At the PBE level, layered perovskite LiLaTiO₄ (-2.25% biaxial (001) strain at constant perpendicular cell length) shows a mean distance to the nearest neighbour of 2.017 Å, a shortest distance from La to its first shell of neighbours of 2.375 Å and a longest distance from La to its first shell of neighbours of 2.655 Å.
According to PBEsol, trigonal Ge5 Sn3 [#156] (+1% biaxial (0001) strain at constant perpendicular cell length) has a mean distance to the nearest neighbour of 2.559 Å, a shortest distance from Ge to its first shell of neighbours of 2.468 Å and a longest distance from Ge to its first shell of neighbours of 2.643 Å.
According to PBE, Cu2AlGaO4 [P-3m1] (-3% biaxial strain in the (0001) plane, other dimensions held) has a mean distance to the nearest neighbour of 1.879 Å, a shortest distance from Al to its first shell of neighbours of 1.912 Å and a longest distance from Al to its first shell of neighbours of 1.912 Å.
According to r2SCAN, trigonal Hg1 Mg3 S2 Se2 [#156] (-3% biaxial (11-20) strain at constant perpendicular cell length) has a mean distance to the nearest neighbour of 2.451 Å, a shortest distance from Hg to its first shell of neighbours of 2.516 Å and a longest distance from Hg to its first shell of neighbours of 2.618 Å.
At the PBEsol level, tetragonal Al3 Co1 Ni2 [#123] (sheared by +2.25% between the [100] and [001] axes) shows a mean distance to the nearest neighbour of 2.451 Å, a shortest distance from Ni to its first shell of neighbours of 2.457 Å and a longest distance from Ni to its first shell of neighbours of 2.503 Å.
According to PBE, In4AlGaSb6 [P3m1] (-2.4% biaxial strain in the (0001) plane, other dimensions held) has a mean distance to the nearest neighbour of 2.741 Å, a shortest distance from Ga to its first shell of neighbours of 2.671 Å and a longest distance from Ga to its first shell of neighbours of 2.719 Å.
According to PBE+D3(BJ), NbMo2ReS8 [P-6m2] (+1.6% biaxial strain in the (0001) plane, other dimensions held) has a mean distance to the nearest neighbour of 2.423 Å, a shortest distance from S to its first shell of neighbours of 2.390 Å and a longest distance from S to its first shell of neighbours of 2.455 Å.
According to PBE+D3(BJ), tetragonal Mg1 O4 Sn2 Zn1 [#99] (with the lattice vectors of CdSn₂ZnO₄) has a mean distance to the nearest neighbour of 2.079 Å and a mean distance from the Mg site to its 4 nearest neighbours of 2.013 Å.
According to PBEsol, monoclinic Ge1 Ir1 Ni3 Si3 [#6] (+1.5% biaxial (001) strain at constant perpendicular cell length) has a mean distance to the nearest neighbour of 2.335 Å, a shortest distance from Ge to its first shell of neighbours of 2.334 Å and a longest distance from Ge to its first shell of neighbours of 2.798 Å.
At the PBEsol level, tetragonal Ge1 O8 Sn3 [#121] (+2.4% biaxial (001) strain at constant perpendicular cell length) shows a mean distance to the nearest neighbour of 1.968 Å, a shortest distance from O to its first shell of neighbours of 1.812 Å and a longest distance from O to its first shell of neighbours of 2.236 Å.
According to rev-vdW-DF2, trigonal Mo2 Se1 Te7 Ti2 [#156] (-2.4% biaxial (0001) strain at constant perpendicular cell length) has a mean distance to the nearest neighbour of 2.707 Å, a shortest distance from Mo to its first shell of neighbours of 2.729 Å and a longest distance from Mo to its first shell of neighbours of 2.732 Å.
At the PBE level, tetragonal As2 In5 Sb3 [#119] (-2.25% biaxial (001) strain at constant perpendicular cell length) shows a mean distance to the nearest neighbour of 2.732 Å, a shortest distance from Sb to its first shell of neighbours of 2.805 Å and a longest distance from Sb to its first shell of neighbours of 2.807 Å.
According to PBEsol, W2IrCo5 [Amm2] (on the lattice of Ta2IrCo5) has a mean distance to the nearest neighbour of 2.527 Å and a mean distance from the W site to its 12 nearest neighbours of 2.595 Å.
At the PBEsol level, trigonal Al1 As1 Ga1 P1 [#156] (+1% biaxial (0001) strain at constant perpendicular cell length) shows a mean distance to the nearest neighbour of 2.408 Å, a shortest distance from Ga to its first shell of neighbours of 2.377 Å and a longest distance from Ga to its first shell of neighbours of 2.462 Å.
According to r2SCAN, orthorhombic Ga1 In4 P5 [#44] (-3.6% [001] uniaxial strain, lateral dimensions fixed) has a mean distance to the nearest neighbour of 2.450 Å, a shortest distance from P to its first shell of neighbours of 2.341 Å and a longest distance from P to its first shell of neighbours of 2.528 Å.
According to PBEsol, orthorhombic Ge1 Si15 [#38] (-2.4% biaxial (010) strain at constant perpendicular cell length) has a mean distance to the nearest neighbour of 2.316 Å, a shortest distance from Si to its first shell of neighbours of 2.311 Å and a longest distance from Si to its first shell of neighbours of 2.367 Å.
According to r2SCAN, PbCuPF [P4/mmm] (on the lattice of SnCuPF) has a mean distance to the nearest neighbour of 2.246 Å and a mean distance from the Pb site to its 2 nearest neighbours of 2.246 Å.
According to PBEsol, a sheet of PbO has a mean distance to the nearest neighbour of 2.312 Å, a height between the outermost atoms of 2.397 Å, a lattice constant a of 3.954 Å and a mean distance from the Pb site to its 4 nearest neighbours of 2.312 Å.
At the PBEsol level, BaSi2 [P-3m1] (on the lattice of CaSi2) shows a mean distance to the nearest neighbour of 2.566 Å and a mean distance from the Ba site to its 6 nearest neighbours of 3.139 Å.
At the PBEsol level, FeTeS [Pmn21] (+2.25% shear strain between [001] and [100]) shows a mean distance to the nearest neighbour of 2.331 Å, a shortest distance from Te to its first shell of neighbours of 2.452 Å and a longest distance from Te to its first shell of neighbours of 2.592 Å.
At the PBEsol level, orthorhombic potassium tritelluride (K₂Te₃) [#62] (+2.25% biaxial (001) strain at constant perpendicular cell length) shows a mean distance to the nearest neighbour of 3.134 Å, a shortest distance from K to its first shell of neighbours of 3.541 Å and a longest distance from K to its first shell of neighbours of 3.941 Å.
At the PBEsol level, TiSnS4 [Imma] (+5.4% shear strain between [010] and [001]) shows a mean distance to the nearest neighbour of 2.454 Å, a shortest distance from Sn to its first shell of neighbours of 2.540 Å and a longest distance from Sn to its first shell of neighbours of 2.636 Å.
At the PBE level, an ultrathin sheet of S1 Se1 W1 (in-plane εxx = εyy = +3.2%) shows a mean distance to the nearest neighbour of 2.489 Å, a height between the outermost atoms of 3.181 Å, a shortest distance from Se to its first shell of neighbours of 2.563 Å and a longest distance from Se to its first shell of neighbours of 2.563 Å.
At the PBEsol level, an ultrathin sheet of Se6 Te1 W1 shows a mean distance to the nearest neighbour of 2.466 Å, a height between the outermost atoms of 8.353 Å, a lattice constant a of 4.972 Å, a lattice constant b of 5.096 Å and a mean distance from the Se site to its first shell of neighbours of 2.560 Å.
According to r2SCAN, orthorhombic PZT 50/50 (Pb₂ZrTiO₆) [#44] (remark: doubtful: the cell's symmetry or starting geometry may have kept it from a lower structure) has a mean distance to the nearest neighbour of 2.039 Å, a shortest distance from O to its first shell of neighbours of 1.873 Å and a longest distance from O to its first shell of neighbours of 2.123 Å.
At the PBEsol level, Ni6CuAl [P4/mmm] (+3.6% shear strain between [001] and [110]) shows a mean distance to the nearest neighbour of 2.441 Å, a shortest distance from Cu to its first shell of neighbours of 2.437 Å and a longest distance from Cu to its first shell of neighbours of 2.500 Å.
At the PBE level, an ultrathin sheet of Mo1 Te4 W1 (in-plane εxx = εyy = +1.6%) shows a mean distance to the nearest neighbour of 2.743 Å, a height between the outermost atoms of 3.576 Å, a shortest distance from Mo to its first shell of neighbours of 2.742 Å and a longest distance from Mo to its first shell of neighbours of 2.744 Å.
According to PBE, Nb8AsP7 [C2] (+4.5% shear strain between [100] and [010]) has a mean distance to the nearest neighbour of 2.523 Å, a shortest distance from P to its first shell of neighbours of 2.501 Å and a longest distance from P to its first shell of neighbours of 2.587 Å.
According to PBEsol, monoclinic O8 Sc1 Ta2 Y1 [#3] (+1.5% biaxial (001) strain at constant perpendicular cell length) has a mean distance to the nearest neighbour of 1.976 Å, a shortest distance from Sc to its first shell of neighbours of 2.110 Å and a longest distance from Sc to its first shell of neighbours of 2.226 Å.
According to PBEsol, AgCrS2 [R-3m] (on the lattice of AuCrS2) has a mean distance to the nearest neighbour of 2.316 Å and a mean distance from the Ag site to its 2 nearest neighbours of 2.307 Å.
According to PBEsol, CdZn3O4 [P3m1] (on the lattice of MgZn3O4) has a mean distance to the nearest neighbour of 1.960 Å and a mean distance from the Cd site to its 4 nearest neighbours of 2.108 Å.
According to PBE, monoclinic N2 O1 Si1 Zr1 [#9] (with the lattice vectors of TiSiN₂O) has a mean distance to the nearest neighbour of 1.715 Å and a mean distance from the Zr site to its 4 nearest neighbours of 2.058 Å.